- AlCY(021) surface (Cmcm): r²SCAN surface energy γ 1.56 J/m2
- Y2RuO6 (P21/c), (011) surface: r²SCAN surface energy γ 0.78 J/m2
- KO6Te2Y(001) surface (Pnma): r²SCAN surface energy γ 0.40 J/m2
- Gd3GaO6 (Cmc21), (110) surface: r²SCAN surface energy γ 1.06 J/m2
- Cl4Nb(001) surface (C2/m): r²SCAN+rVV10 surface energy γ 0.12 J/m2
- AlGa3Mg3(001) surface (Imm2): r²SCAN surface energy γ 0.78 J/m2
- B2O6PbTi(10-14) surface (R-3): r²SCAN surface energy γ 0.58 J/m2
- FeCo4Ni4 (I4/mmm), (110) surface: r²SCAN surface energy γ 2.47 J/m2
- BiSe3Y(01-18) surface (R3m): r²SCAN+rVV10 surface energy γ 0.55 J/m2
- O4Sc2Zn(100) surface (C2/m): r²SCAN surface energy γ 0.64 J/m2
- ternary skutterudite Ge3Ir2S3 (R-3), (0001) surface: r²SCAN+rVV10 surface energy γ 1.38 J/m2
- CCo2Ta4(311) surface (Fd-3m): r²SCAN surface energy γ 3.22 J/m2
- Fe6Ga6Ho(001) surface (Immm): r²SCAN surface energy γ 1.69 J/m2
- Co2Ge2Th(105) surface (I4/mmm): r²SCAN surface energy γ 1.44 J/m2
- BFe6Si2(20-21) surface (P-62m): r²SCAN surface energy γ 2.26 J/m2
- Pd3S2(10-11) surface (R32): r²SCAN surface energy γ 0.61 J/m2
- Ga3InSe4(0001) surface (P63mc): r²SCAN surface energy γ 0.03 J/m2
- CDyK2O7P(010) surface (P21/m): r²SCAN (remark: perhaps lowered by a distortion) surface energy γ 0.42 J/m2
- Nb2Si4V3(111) surface (P21/c): r²SCAN surface energy γ 2.28 J/m2
- O3PtSr(130) surface (Cmcm): r²SCAN surface energy γ 1.22 J/m2
- Co8Pt3(31-2) surface (C2/m): r²SCAN surface energy γ 1.93 J/m2
- Ag2GeTe4Zn(101) surface (I-4): r²SCAN+rVV10 surface energy γ 0.41 J/m2
- La3RhS7Zn(12-31) surface (P63): r²SCAN (remark: may be polar) surface energy γ 0.78 J/m2
- HfMoV(001) surface (Imma): r²SCAN surface energy γ 2.60 J/m2
- Ag2AsCuS4(010) surface (Pc): r²SCAN+rVV10 surface energy γ 0.33 J/m2
- NiPrZn(11-20) surface (P-62m), no spin: r²SCAN surface energy γ 1.16 J/m2
- Ba2Ga7Pd(100) surface (P4mm): r²SCAN surface energy γ 0.79 J/m2
- Mg2O8Te3(201) surface (C2/c): r²SCAN surface energy γ 0.49 J/m2
- Nb3Sn2Ti3(12-32) surface (R32): r²SCAN surface energy γ 1.85 J/m2
- Zr4AgIn3 (I4/mmm), (100) surface: r²SCAN surface energy γ 1.41 J/m2
- SrZn5(10-10) surface (P6/mmm): r²SCAN surface energy γ 0.91 J/m2
- LiCl (P63mc), (21-30) surface: r²SCAN+rVV10 surface energy γ 0.34 J/m2